With PET-OMat-S (machine-learned potential), we obtain for ordered MgS0.5Se0.5 (#115) a ΔE relative to R-3m of -6.85 meV per atom.

Calculations on ordered Mg0.5Cd0.5O (#160) with DFT-LDA (remark: doubtful: it includes the strain energy of another functional's geometry) yield a ΔE relative to R-3m of 101.2 meV per atom.

Calculations on indium monosulfide (#216) with DFT-LDA (remark: doubtful: it includes the strain energy of another functional's geometry) yield a ΔE relative to R-3m of 317.5 meV per atom.